First-principles data

GGA-PBEsol predicts that ordered SnTe₀.₅Se₀.₅ in #123 (remark: doubtful: differences from other cells or methods may come from unequal k-meshes, smearings or other settings) has a highest zone-centre vibration of the computed cell of 110.1 cm⁻¹.